Computed values

## (001) BaIr2P2 surface (space group I4/mmm)
r2SCAN results
vacuum work function: 1.64 eV

## CaZnSi5As (space group P-3m1)
r2SCAN results
magnetic moment per atom: 0.00 μB per atom